Relaxed structures from a DFT study of a free-standing (101) film of 6 cation layers cut from tetragonal (P42/nmc) Hf0.5Zr0.5O2; indexed on a 3.6 × 3.6 × 5.2 Å cell, Hf and Zr in alternate planes, 1×2 cell, bare, doped with 1 Si for Hf per 90 Å² cell

They can include metastable forms, forms that only their symmetry keeps from distorting, and reference structures, such as a clean host or a free molecule. Many lattices were held, and may come from another functional. Learned potentials proposed many of the starting structures, and made any amorphous part.

A film (23 Hf, 96 O, 1 Si and 24 Zr atoms), relaxed in r2SCAN+rVV10:
144
Lattice="7.1594 0 0 7.1594 12.5941 0 0 0 30.8" pbc="T T F"
O 0.183 0.203 7.029
O 3.801 0.182 7.004
O 6.933 6.467 7.022
O 10.562 6.492 7.056
O 5.253 3.705 7.282
O 8.843 3.703 7.285
O 9.055 9.996 7.286
O 12.646 10.004 7.281
Hf 3.469 4.634 7.917
Hf 7.042 4.635 7.921
Hf 7.271 10.948 7.894
Hf 10.859 10.947 7.9
Zr 1.611 1.449 7.981
Zr 5.2 1.427 7.969
Zr 5.533 7.702 7.985
Zr 9.127 7.734 7.999
O 3.478 2.28 8.568
O 7.051 2.307 8.567
O 7.258 8.561 8.582
O 10.846 8.601 8.577
O 5.261 5.828 8.833
O 8.822 5.841 8.815
O 12.637 12.142 8.81
O 9.073 12.152 8.793
O 7.259 10.723 9.943
O 3.481 4.416 9.967
O 7.075 4.421 9.982
O 10.822 10.734 9.96
O 1.701 1.684 10.226
O 5.292 1.681 10.234
O 9.041 7.966 10.242
O 5.445 7.961 10.25
Hf 3.497 2.536 10.839
Hf 7.075 2.543 10.84
Hf 7.241 8.855 10.814
Hf 10.825 8.866 10.819
Zr 8.934 11.979 10.847
Zr 5.389 5.671 10.885
Zr 8.963 5.665 10.869
Zr 12.506 11.991 10.863
O 3.554 0.274 11.433
O 7.143 0.259 11.443
O 7.181 6.549 11.467
O 10.754 6.525 11.487
O 5.298 3.774 11.727
O 8.883 3.773 11.727
O 9.011 10.086 11.7
O 12.599 10.09 11.693
O 3.51 2.35 12.912
O 7.091 2.354 12.915
O 7.219 8.666 12.891
O 10.81 8.662 12.885
O 5.393 5.911 13.227
O 8.953 5.91 13.229
O 8.943 12.239 13.188
O 12.509 12.249 13.182
Hf 3.568 0.484 13.805
Hf 7.153 0.474 13.785
Zr 5.358 3.616 13.808
Zr 8.935 3.614 13.802
Hf 7.17 6.814 13.769
Hf 10.748 6.803 13.764
Zr 8.961 9.947 13.786
Zr 12.544 9.93 13.779
O 7.168 10.82 14.335
O 3.565 4.477 14.401
O 10.76 10.808 14.36
O 7.144 4.453 14.451
O 5.424 8.052 14.648
O 9.015 8.063 14.64
O 1.732 1.735 14.681
O 5.291 1.739 14.683
O 7.102 0.3 15.844
O 7.229 6.621 15.819
O 10.781 6.613 15.834
O 3.515 0.302 15.874
O 12.566 10.21 16.098
O 8.946 10.252 16.092
O 5.341 3.87 16.183
O 8.951 3.855 16.178
Zr 5.324 1.553 16.746
Hf 3.555 4.769 16.68
Hf 7.147 4.763 16.708
Zr 5.41 7.922 16.737
Zr 8.989 7.878 16.718
Hf 7.176 11.037 16.743
Hf 10.769 10.993 16.735
Zr 1.754 1.568 16.752
O 10.765 8.813 17.162
O 7.115 2.428 17.317
O 7.219 8.789 17.303
O 3.541 2.392 17.434
O 5.476 6.037 17.576
O 8.972 6.002 17.594
O 12.486 12.254 17.617
O 8.831 12.296 17.66
O 3.653 4.604 18.722
O 7.194 4.512 18.824
O 10.675 10.852 18.795
O 7.077 10.874 18.852
O 9.074 8.199 19.033
O 5.36 8.319 19.011
O 5.364 1.742 19.1
O 1.705 1.84 19.146
Hf 7.074 2.662 19.6
Hf 3.534 2.765 19.63
Zr 5.469 5.75 19.643
Zr 9.024 5.871 19.704
Hf 7.248 8.916 19.664
Zr 8.826 12.076 19.711
Zr 12.537 12.085 19.687
Hf 10.784 9.042 19.769
O 7.215 6.788 19.886
O 3.522 0.432 20.139
O 10.873 6.711 20.265
O 7.1 0.317 20.531
O 5.262 3.847 20.535
O 9.228 4.037 20.613
O 8.873 10.265 20.636
O 12.33 10.331 20.722
O 7.268 2.673 21.61
O 7.065 8.744 21.671
Si 3.526 0.649 21.831
O 3.507 2.285 21.817
O 5.615 6.052 21.796
O 10.603 8.742 21.787
O 8.962 6.38 21.907
O 9.237 12.538 22.088
O 12.134 12.592 22.125
Hf 10.992 6.8 22.396
Zr 5.553 3.787 22.647
Hf 7.143 0.846 22.719
Zr 8.959 3.681 22.697
Hf 7.251 7.062 22.811
Zr 8.856 10.029 22.772
Zr 12.366 9.986 22.758
O 3.681 4.753 23.128
O 7.067 11.173 23.132
O 7.275 4.814 23.325
O 5.289 7.97 23.467
O 10.658 10.558 23.546
O 1.392 2.024 23.637
O 5.802 2.098 23.579
O 8.441 8.348 23.796

A film (23 Hf, 96 O, 1 Si and 24 Zr atoms), relaxed in r2SCAN+rVV10:
144
Lattice="7.1594 0 0 7.1594 12.5941 0 0 0 30.8" pbc="T T F"
O 6.874 6.428 7.024
O 0.199 0.18 7.07
O 3.79 0.179 7.06
O 10.58 6.503 7.107
O 5.232 3.682 7.332
O 8.839 3.691 7.327
O 9.052 9.982 7.332
O 12.64 10.007 7.311
Hf 3.453 4.633 7.947
Hf 7.261 10.929 7.939
Zr 1.606 1.423 8.026
Zr 5.184 1.424 8.021
Hf 7.03 4.627 7.957
Zr 5.514 7.671 8.005
Zr 9.132 7.759 8.041
Hf 10.861 10.933 7.952
O 3.466 2.259 8.638
O 7.045 2.292 8.606
O 7.243 8.536 8.599
O 10.849 8.614 8.615
O 8.789 5.85 8.828
O 9.073 12.134 8.849
O 5.261 5.812 8.879
O 12.646 12.131 8.855
O 3.444 4.413 9.986
O 7.072 4.413 10.026
O 7.262 10.697 9.989
O 10.832 10.726 10.01
O 1.688 1.659 10.284
O 5.287 1.662 10.289
O 5.432 7.956 10.286
O 9.038 7.975 10.263
Hf 3.486 2.542 10.877
Hf 7.071 2.539 10.873
Zr 5.383 5.683 10.931
Zr 8.946 5.658 10.886
Hf 7.227 8.823 10.859
Hf 10.82 8.853 10.877
Zr 8.932 11.963 10.898
Zr 12.506 11.976 10.905
O 7.14 0.219 11.517
O 3.555 0.255 11.497
O 10.734 6.529 11.504
O 7.176 6.564 11.475
O 5.252 3.78 11.748
O 12.604 10.074 11.746
O 8.881 3.768 11.76
O 9.036 10.073 11.756
O 7.052 2.342 12.928
O 10.835 8.645 12.946
O 7.238 8.655 12.931
O 3.493 2.34 12.965
O 8.926 5.918 13.239
O 5.388 5.953 13.237
O 8.939 12.214 13.266
O 12.504 12.203 13.251
Hf 3.572 0.475 13.83
Hf 7.143 0.483 13.837
Zr 5.319 3.599 13.827
Zr 8.921 3.637 13.842
Hf 7.163 6.805 13.841
Hf 10.717 6.761 13.801
Zr 8.967 9.928 13.831
Zr 12.546 9.931 13.823
O 3.551 4.523 14.365
O 7.103 4.464 14.433
O 7.177 10.784 14.422
O 10.763 10.766 14.467
O 5.299 1.72 14.709
O 1.656 1.757 14.71
O 9.021 8.047 14.693
O 5.494 8.064 14.724
O 3.466 0.312 15.874
O 7.072 0.272 15.919
O 7.3 6.582 15.898
O 10.794 6.616 15.862
O 5.274 3.864 16.153
O 8.945 3.96 16.154
O 8.957 10.18 16.187
O 12.563 10.216 16.229
Hf 7.079 4.675 16.702
Zr 1.704 1.557 16.769
Zr 5.288 1.619 16.796
Hf 3.534 4.778 16.809
Zr 5.408 7.912 16.765
Zr 9.018 7.864 16.768
Hf 7.21 11.019 16.769
Hf 10.753 11.042 16.798
O 7.099 2.487 17.205
O 10.789 8.794 17.308
O 3.466 2.461 17.395
O 7.228 8.715 17.418
O 5.435 5.977 17.552
O 8.894 12.28 17.687
O 12.305 12.376 17.714
O 9.175 6.057 17.753
O 7.223 4.538 18.754
O 6.996 10.88 18.81
O 3.735 4.582 18.899
O 10.658 10.817 18.921
O 1.619 1.864 19.119
O 5.335 2.084 19.123
O 5.36 8.098 19.068
O 9.095 8.198 19.198
Hf 3.426 2.683 19.646
Zr 5.551 5.838 19.589
Hf 7.218 8.961 19.677
Zr 12.374 12.008 19.746
Hf 7.088 2.798 19.831
Zr 9.087 5.896 19.828
Hf 10.846 8.977 19.775
Zr 8.808 12.183 19.778
O 7.27 6.778 19.961
O 3.466 0.495 20.215
O 6.953 0.407 20.356
O 3.861 6.623 20.598
O 9.013 4.023 20.652
O 12.486 10.128 20.665
O 8.659 10.362 20.686
O 5.795 4.228 20.857
O 3.75 2.618 21.651
O 7.184 8.637 21.704
O 7.342 2.454 21.85
O 10.509 8.838 21.801
O 12.265 12.294 21.939
O 1.675 0.036 22.025
O 8.841 6.355 22.099
Hf 6.868 0.518 22.483
Hf 3.461 0.841 22.576
O 6.099 6.481 22.584
Si 7.558 7.292 22.614
Hf 4.039 6.935 22.676
Zr 8.714 10.029 22.733
Zr 5.723 3.704 22.833
Zr 9.157 3.779 22.787
Zr 12.158 10.111 22.775
O 3.855 4.908 23.204
O 6.956 11.05 23.226
O 10.459 11.039 23.369
O 5.472 1.728 23.476
O 2.384 2.091 23.736
O 7.42 4.272 23.657
O 8.323 8.248 23.745
O 4.798 8.426 23.776

A film (23 Hf, 96 O, 1 Si and 24 Zr atoms), relaxed in r2SCAN+rVV10:
144
Lattice="7.1594 0 0 7.1594 12.5941 0 0 0 30.7" pbc="T T F"
O 3.815 0.171 7.027
O 10.511 6.458 7.024
O 0.198 0.195 7.051
O 6.988 6.493 7.062
O 5.268 3.702 7.297
O 8.838 3.691 7.307
O 9.071 10.004 7.293
O 12.654 9.989 7.306
Hf 3.473 4.634 7.927
Hf 7.047 4.638 7.927
Hf 7.292 10.938 7.923
Hf 10.862 10.935 7.92
Zr 1.615 1.442 8.004
Zr 5.209 1.414 7.992
Zr 5.563 7.743 8.009
Zr 9.124 7.701 7.992
O 3.486 2.277 8.582
O 7.057 2.289 8.599
O 7.282 8.594 8.596
O 10.847 8.566 8.581
O 5.245 5.845 8.82
O 8.846 5.829 8.841
O 9.087 12.143 8.819
O 12.652 12.132 8.834
O 3.499 4.414 9.987
O 7.062 4.423 9.976
O 7.275 10.725 9.974
O 10.838 10.712 9.977
O 5.469 7.973 10.249
O 1.711 1.673 10.253
O 5.293 1.667 10.258
O 9.04 7.961 10.261
Hf 3.506 2.538 10.845
Hf 10.83 8.839 10.836
Hf 7.258 8.854 10.849
Hf 7.078 2.549 10.852
Zr 5.392 5.668 10.874
Zr 8.979 5.678 10.892
Zr 8.941 11.97 10.873
Zr 12.517 11.978 10.884
O 3.565 0.249 11.471
O 7.15 0.25 11.475
O 7.182 6.541 11.479
O 10.773 6.55 11.471
O 5.313 3.779 11.735
O 8.871 3.777 11.727
O 9.026 10.076 11.73
O 12.625 10.082 11.721
O 7.083 2.349 12.929
O 3.513 2.353 12.912
O 7.245 8.651 12.923
O 10.84 8.658 12.904
O 5.384 5.916 13.23
O 8.983 5.934 13.217
O 8.946 12.215 13.22
O 12.517 12.226 13.223
Hf 3.571 0.492 13.812
Hf 7.162 0.477 13.797
Zr 5.367 3.63 13.821
Zr 8.938 3.613 13.801
Hf 7.173 6.778 13.782
Hf 10.762 6.803 13.799
Zr 8.97 9.941 13.816
Zr 12.551 9.925 13.799
O 3.557 4.474 14.421
O 7.164 4.502 14.384
O 7.178 10.794 14.397
O 10.768 10.784 14.412
O 1.732 1.74 14.672
O 5.279 1.743 14.69
O 5.444 8.047 14.678
O 9.07 8.055 14.668
O 7.255 6.62 15.837
O 3.472 0.292 15.88
O 7.112 0.303 15.853
O 10.841 6.599 15.874
O 5.388 3.943 16.141
O 8.917 3.844 16.162
O 8.953 10.212 16.165
O 12.563 10.184 16.151
Zr 5.325 1.552 16.749
Hf 3.546 4.698 16.712
Hf 7.158 4.774 16.738
Zr 9.027 7.867 16.725
Zr 1.773 1.594 16.759
Zr 5.404 7.906 16.75
Hf 10.786 11.011 16.761
Hf 7.159 11.053 16.762
O 3.577 2.488 17.28
O 7.232 8.745 17.339
O 10.786 8.799 17.284
O 7.094 2.41 17.361
O 9.039 5.97 17.581
O 12.447 12.315 17.622
O 5.537 6.057 17.661
O 8.823 12.27 17.658
O 7.286 4.533 18.799
O 3.679 4.584 18.784
O 10.781 10.887 18.845
O 6.887 10.841 18.861
O 1.807 1.93 19.033
O 9.067 8.07 19.024
O 5.399 8.257 19.127
O 5.294 1.771 19.153
Hf 7.104 2.663 19.601
Hf 7.288 8.923 19.558
Zr 5.501 5.824 19.704
Zr 9.12 5.819 19.669
Zr 8.839 12.105 19.669
Hf 3.571 2.737 19.763
Hf 10.759 9.035 19.778
Zr 12.446 12.129 19.806
O 7.299 6.647 20.241
O 7.181 0.463 20.267
O 10.91 6.743 20.311
O 3.35 0.4 20.405
O 8.795 10.245 20.407
O 5.443 3.969 20.562
O 9.18 3.976 20.613
O 12.161 10.307 20.983
O 7.283 2.619 21.637
O 7.181 8.707 21.565
O 10.108 8.701 21.669
O 5.318 0.26 21.809
O 3.761 2.52 21.816
O 9.144 6.103 21.949
O 5.515 6.183 22.063
O 8.75 12.117 22.21
Hf 3.372 0.516 22.509
Hf 7.092 0.843 22.548
Hf 7.419 6.877 22.516
Zr 10.923 7.048 22.526
Zr 8.509 9.898 22.532
Zr 5.535 3.757 22.688
Zr 9.161 3.758 22.651
Si 12.279 10.213 22.693
O 6.619 10.815 23.081
O 7.356 4.755 23.243
O 4.951 8.646 23.207
O 11.004 11.151 23.199
O 3.727 4.704 23.327
O 1.89 1.796 23.38
O 5.866 2.054 23.676
O 8.462 8.173 23.668

A film (23 Hf, 96 O, 1 Si and 24 Zr atoms), relaxed in r2SCAN+rVV10:
144
Lattice="7.1594 0 0 7.1594 12.5941 0 0 0 30.9" pbc="T T F"
O 6.869 6.412 7.006
O 0.216 0.166 7.053
O 3.789 0.179 7.056
O 10.6 6.502 7.108
O 5.239 3.671 7.32
O 8.848 3.69 7.309
O 9.065 9.973 7.323
O 12.649 10.002 7.299
Hf 3.459 4.624 7.938
Hf 7.041 4.617 7.947
Hf 7.27 10.921 7.927
Hf 10.873 10.929 7.942
Zr 1.618 1.41 8.011
Zr 5.189 1.428 8.013
Zr 5.522 7.651 7.994
Zr 9.147 7.76 8.038
O 3.47 2.262 8.624
O 7.057 2.283 8.59
O 7.252 8.522 8.59
O 10.865 8.61 8.615
O 8.793 5.848 8.814
O 9.079 12.13 8.842
O 12.655 12.125 8.839
O 5.275 5.797 8.877
O 3.443 4.408 9.975
O 7.09 4.404 10.018
O 7.275 10.689 9.977
O 10.832 10.722 10.001
O 1.699 1.654 10.277
O 5.292 1.664 10.267
O 5.446 7.939 10.281
O 9.05 7.963 10.259
Hf 3.493 2.539 10.868
Hf 7.079 2.528 10.859
Zr 5.398 5.68 10.929
Zr 8.96 5.655 10.874
Hf 7.235 8.818 10.851
Hf 10.838 8.846 10.867
Zr 8.939 11.958 10.891
Zr 12.514 11.965 10.887
O 7.139 0.222 11.489
O 3.57 0.252 11.486
O 7.191 6.549 11.485
O 10.749 6.519 11.504
O 5.258 3.775 11.733
O 9.036 10.058 11.747
O 12.613 10.071 11.724
O 8.896 3.764 11.759
O 7.057 2.342 12.917
O 7.21 8.641 12.926
O 10.873 8.633 12.933
O 3.51 2.341 12.959
O 5.401 5.926 13.25
O 8.953 5.916 13.235
O 8.941 12.239 13.224
O 12.518 12.178 13.239
Hf 3.583 0.456 13.808
Hf 7.15 0.475 13.819
Zr 5.335 3.594 13.811
Zr 8.941 3.637 13.831
Hf 7.197 6.792 13.843
Hf 10.732 6.769 13.811
Zr 8.967 9.919 13.816
Zr 12.554 9.919 13.818
O 3.562 4.52 14.39
O 7.127 4.465 14.423
O 7.201 10.778 14.404
O 10.745 10.771 14.414
O 5.311 1.693 14.679
O 1.667 1.769 14.707
O 5.481 7.999 14.719
O 9.033 8.081 14.676
O 3.465 0.283 15.859
O 7.097 0.26 15.891
O 7.463 6.56 15.907
O 10.665 6.628 15.897
O 5.302 3.84 16.101
O 12.55 10.241 16.113
O 8.952 3.951 16.213
O 8.97 10.146 16.235
Zr 5.323 1.547 16.746
Hf 7.069 4.674 16.68
Zr 5.411 7.911 16.74
Zr 1.725 1.562 16.762
Hf 3.579 4.774 16.765
Zr 9.009 7.896 16.821
Hf 7.188 11.001 16.787
Hf 10.771 11.027 16.784
O 3.524 2.413 17.335
O 7.097 2.44 17.255
O 7.137 8.76 17.336
O 10.876 8.798 17.357
O 5.495 6.038 17.454
O 8.867 12.292 17.696
O 12.375 12.296 17.654
O 9.224 6.003 17.999
O 4.062 4.503 18.729
O 6.999 4.481 18.705
O 7.007 10.878 18.838
O 9.019 8.545 18.905
O 10.683 10.874 18.896
O 5.362 1.808 19.118
O 1.695 1.934 19.099
O 5.418 7.982 19.224
Zr 3.547 2.753 19.554
Zr 5.604 5.781 19.592
Hf 7.085 2.733 19.724
Si 9.076 5.919 19.667
Hf 7.229 8.986 19.698
Hf 10.814 8.953 19.713
Zr 12.355 12.077 19.746
Zr 8.862 12.145 19.758
O 7.64 6.672 19.998
O 10.488 6.646 20.249
O 3.434 0.498 20.3
O 7.034 0.385 20.422
O 9.057 4.405 20.37
O 12.422 10.17 20.627
O 5.573 3.92 20.669
O 8.756 10.382 20.705
O 3.464 2.729 21.58
O 5.606 6.294 21.643
O 7.163 8.716 21.696
O 7.488 2.571 21.787
O 10.556 8.766 21.759
O 12.235 12.338 21.979
O 8.875 12.571 22.286
Hf 11.002 6.854 22.435
Hf 6.882 0.541 22.477
O 9.049 6.222 22.537
Hf 3.432 1.015 22.577
Zr 9.081 3.961 22.625
Zr 5.58 3.792 22.667
Zr 12.274 10.001 22.703
Zr 8.749 10.078 22.79
Hf 7.245 7.102 22.881
O 3.899 4.84 23.165
O 6.919 11.086 23.219
O 5.429 1.847 23.334
O 7.155 4.805 23.364
O 5.239 8.025 23.508
O 10.601 10.735 23.468
O 2.351 2.34 23.723
O 8.316 8.48 23.894

A film (23 Hf, 96 O, 1 Si and 24 Zr atoms), relaxed in r2SCAN+rVV10:
144
Lattice="7.1594 0 0 7.1594 12.5941 0 0 0 30.7" pbc="T T F"
O 0.21 0.188 7.038
O 3.789 0.179 7.039
O 10.461 6.434 6.991
O 7.017 6.514 7.082
O 5.27 3.704 7.288
O 8.824 3.686 7.301
O 9.068 10.011 7.281
O 12.643 9.986 7.305
Hf 3.464 4.633 7.924
Hf 7.042 4.638 7.915
Hf 7.291 10.939 7.926
Hf 10.849 10.931 7.912
Zr 1.614 1.435 7.993
Zr 5.2 1.421 7.994
Zr 9.104 7.672 7.975
Zr 5.566 7.77 8.015
O 3.481 2.295 8.573
O 7.052 2.275 8.599
O 10.833 8.541 8.575
O 7.283 8.621 8.594
O 5.22 5.86 8.796
O 9.07 12.132 8.824
O 12.658 12.14 8.825
O 8.856 5.815 8.852
O 3.511 4.419 9.993
O 7.03 4.423 9.954
O 7.247 10.73 9.987
O 10.853 10.702 9.963
O 1.713 1.675 10.245
O 5.47 7.976 10.24
O 5.283 1.666 10.256
O 9.025 7.953 10.261
Hf 3.5 2.544 10.834
Hf 7.076 2.554 10.843
Hf 10.816 8.829 10.838
Hf 7.257 8.853 10.849
Zr 5.383 5.669 10.854
Zr 8.979 5.694 10.905
Zr 8.936 11.973 10.873
Zr 12.52 11.966 10.877
O 3.56 0.238 11.471
O 7.152 0.26 11.47
O 7.171 6.532 11.485
O 10.773 6.563 11.463
O 5.318 3.78 11.734
O 8.847 3.787 11.708
O 9.032 10.08 11.708
O 12.607 10.065 11.732
O 3.487 2.361 12.895
O 7.094 2.357 12.93
O 7.288 8.643 12.916
O 10.78 8.649 12.916
O 5.375 5.927 13.215
O 8.982 5.936 13.224
O 8.942 12.187 13.223
O 12.519 12.249 13.205
Hf 3.571 0.496 13.79
Hf 7.163 0.475 13.781
Zr 8.922 3.611 13.786
Zr 5.364 3.653 13.808
Hf 7.154 6.778 13.799
Hf 10.777 6.796 13.828
Zr 8.973 9.924 13.802
Zr 12.547 9.922 13.802
O 3.551 4.484 14.402
O 7.149 4.531 14.368
O 7.163 10.782 14.391
O 10.781 10.782 14.4
O 1.735 1.712 14.651
O 5.259 1.784 14.68
O 9.042 7.996 14.701
O 5.45 8.084 14.659
O 7.054 0.299 15.833
O 3.523 0.284 15.859
O 3.871 6.575 15.895
O 7.063 6.624 15.89
O 8.891 3.854 16.08
O 8.964 10.235 16.089
O 5.374 3.972 16.184
O 12.554 10.146 16.217
Zr 1.752 1.561 16.722
Zr 5.312 1.573 16.738
Hf 3.498 4.685 16.68
Hf 7.166 4.767 16.741
Zr 8.996 7.912 16.724
Hf 7.189 11.042 16.747
Hf 10.767 11.019 16.741
Zr 5.425 7.889 16.816
O 3.529 2.469 17.23
O 7.108 2.43 17.303
O 10.713 8.778 17.314
O 9.063 6.037 17.436
O 7.297 8.78 17.356
O 8.817 12.297 17.606
O 12.448 12.307 17.654
O 5.58 5.999 18.023
O 3.42 4.513 18.714
O 7.633 4.503 18.704
O 7.095 10.877 18.84
O 10.613 10.899 18.804
O 5.42 8.499 18.897
O 1.796 1.821 19.059
O 5.285 1.936 19.063
O 9.026 7.963 19.205
Zr 7.134 2.74 19.543
Zr 9.124 5.759 19.574
Hf 3.515 2.733 19.699
Si 5.519 5.896 19.699
Hf 7.237 8.954 19.667
Hf 10.798 9.035 19.654
Zr 8.791 12.092 19.698
Zr 12.461 12.15 19.728
O 7.042 0.503 20.229
O 4.129 6.644 20.234
O 6.949 6.615 20.22
O 3.469 0.399 20.362
O 5.52 4.359 20.354
O 8.822 10.189 20.55
O 9.133 3.889 20.644
O 12.38 10.357 20.651
O 7.065 2.679 21.572
O 9.169 6.264 21.608
O 10.639 8.798 21.642
O 7.017 8.739 21.707
O 3.927 2.553 21.752
O 8.697 12.347 21.911
O 12.481 12.564 22.167
Hf 3.33 0.531 22.435
O 5.558 6.129 22.518
Hf 7.463 6.851 22.454
Hf 7.038 0.961 22.565
Zr 9.188 3.753 22.649
Zr 5.551 3.913 22.611
Hf 10.92 7.03 22.605
Zr 8.762 9.964 22.639
Zr 12.386 10.073 22.728
O 7.531 4.795 23.172
O 10.546 11.089 23.182
O 1.888 1.814 23.327
O 3.617 4.79 23.269
O 7.066 10.763 23.383
O 8.847 8.031 23.465
O 5.948 2.267 23.709
O 4.843 8.4 23.688

A film (23 Hf, 96 O, 1 Si and 24 Zr atoms), relaxed in r2SCAN+rVV10:
144
Lattice="7.1594 0 0 7.1594 12.5941 0 0 0 30.6" pbc="T T F"
O 3.821 0.164 7.011
O 6.92 6.489 6.996
O 10.558 6.525 7.033
O 0.144 0.215 7.08
O 5.242 3.728 7.276
O 8.843 3.713 7.29
O 9.052 10.01 7.29
O 12.64 10.011 7.287
Hf 3.467 4.671 7.887
Hf 7.029 4.663 7.898
Hf 7.264 10.937 7.924
Hf 10.854 10.945 7.932
Zr 5.211 1.395 7.982
Zr 1.6 1.46 8.01
Zr 5.535 7.735 7.967
Zr 9.127 7.77 7.987
O 3.48 2.255 8.581
O 7.041 2.337 8.573
O 7.257 8.591 8.563
O 10.846 8.619 8.585
O 5.258 5.857 8.814
O 8.815 5.878 8.79
O 12.618 12.124 8.85
O 9.074 12.153 8.812
O 3.468 4.433 9.931
O 7.078 4.463 9.962
O 7.261 10.719 9.97
O 10.802 10.729 10.001
O 1.683 1.687 10.236
O 5.456 7.986 10.242
O 9.024 7.997 10.232
O 5.296 1.674 10.252
Hf 3.493 2.566 10.802
Hf 7.064 2.594 10.815
Zr 8.964 5.697 10.841
Zr 5.395 5.715 10.865
Hf 10.822 8.841 10.853
Hf 7.239 8.851 10.851
Zr 8.934 11.962 10.872
Zr 12.493 11.979 10.903
O 10.754 6.578 11.41
O 7.139 0.227 11.488
O 3.544 0.282 11.464
O 7.186 6.573 11.48
O 5.293 3.813 11.687
O 8.888 3.804 11.697
O 9.004 10.075 11.748
O 12.589 10.079 11.734
O 3.526 2.401 12.886
O 7.078 2.377 12.877
O 10.811 8.644 12.929
O 7.207 8.666 12.926
O 8.988 5.95 13.198
O 5.357 5.959 13.19
O 8.943 12.219 13.229
O 12.487 12.224 13.22
Hf 7.14 0.517 13.743
Hf 3.557 0.546 13.766
Zr 5.353 3.651 13.774
Zr 8.945 3.673 13.777
Hf 7.17 6.777 13.816
Hf 10.748 6.79 13.807
Zr 8.933 9.925 13.828
Zr 12.544 9.9 13.823
O 7.144 4.561 14.274
O 3.57 4.494 14.442
O 10.747 10.727 14.435
O 7.156 10.822 14.418
O 1.726 1.786 14.622
O 5.312 1.765 14.637
O 5.468 8.028 14.712
O 8.959 8.037 14.698
O 3.492 0.304 15.812
O 7.127 0.394 15.816
O 10.785 6.617 15.84
O 7.213 6.571 15.922
O 5.438 3.917 16.099
O 8.856 3.939 16.112
O 8.919 10.186 16.19
O 12.562 10.159 16.183
Zr 1.765 1.631 16.694
Zr 5.337 1.637 16.714
Hf 7.135 4.731 16.746
Hf 10.752 11.043 16.661
Hf 7.155 11.141 16.701
Hf 3.571 4.692 16.777
Zr 5.36 7.845 16.79
Zr 9.011 7.833 16.772
O 3.55 2.575 16.909
O 10.761 8.755 17.347
O 7.193 8.636 17.404
O 7.126 2.45 17.496
O 12.495 12.346 17.522
O 8.856 12.371 17.589
O 5.226 5.942 17.694
O 9.224 5.97 17.704
O 10.7 10.914 18.702
O 7.238 4.717 18.76
O 7.052 10.857 18.779
O 3.573 4.243 18.991
O 4.93 1.92 19.067
O 2.111 2.023 19.108
O 5.361 8.126 19.142
O 9.025 8.078 19.121
Hf 7.226 8.977 19.545
Si 3.562 2.692 19.626
Zr 12.448 12.19 19.612
O 7.1 0.647 19.705
Hf 7.221 2.738 19.718
Hf 10.751 9.107 19.667
Zr 8.847 12.162 19.656
Zr 5.529 5.788 19.758
Zr 8.986 5.815 19.771
O 3.474 0.148 20.433
O 10.845 6.519 20.429
O 7.233 6.821 20.356
O 8.935 10.249 20.463
O 12.303 10.296 20.546
O 5.738 3.955 20.599
O 8.607 4.061 20.707
O 3.58 2.589 21.299
O 7.061 9.056 21.615
O 7.19 2.275 21.759
O 10.58 8.784 21.759
O 12.669 12.464 21.764
O 8.633 12.412 21.895
O 5.589 5.993 22.082
O 8.962 6.229 22.199
Hf 3.508 0.69 22.412
Hf 10.941 6.83 22.477
Hf 7.22 7.285 22.549
Zr 5.515 3.68 22.614
Zr 12.409 10.095 22.563
Zr 8.809 10.175 22.571
Zr 8.997 3.694 22.675
Hf 6.972 0.593 22.835
O 10.677 11.194 23.102
O 3.674 4.654 23.164
O 5.204 1.744 23.434
O 2.12 1.829 23.444
O 5.324 8.165 23.367
O 6.969 11.075 23.4
O 7.228 4.286 23.475
O 8.499 8.499 23.604
